First-principles data

compound	symmetry	theory	result
NpPtSn	#216	r²SCAN+rVV10	density 12.37 g/cm³; cohesive energy 5.64 eV/atom; states at Fermi level 1.272 per eV per atom
TaNi2Be	Fm-3m	r²SCAN+rVV10	density 10.81 g/cm³; energy above competing phases 157 meV/atom; cohesive energy 5.73 eV/atom; states at Fermi level 0.82 per eV per atom
NiBe₃Al₂	#63	GGA-PBEsol	density 3.75 g/cm³; states at Fermi level 0.18 per eV per atom
Cs4Pu3O12	C2/m	r²SCAN	density 6.22 g/cm³; cohesive energy 4.84 eV/atom
LaCuP	#187	DFT-LDA	density 6.83 g/cm³; states at Fermi level 1.00 per eV per atom
CsCu₂Br₃	#63	r²SCAN+rVV10	density 4.96 g/cm³; energy above competing phases 1 meV/atom; cohesive energy 3.18 eV/atom
Cs2Co5O10	C2/m	r²SCAN+U	density 4.31 g/cm³; energy above competing phases 104 meV/atom
KMgNiF₇	#12	r²SCAN	density 3.26 g/cm³; energy above competing phases 40 meV/atom; cohesive energy 4.00 eV/atom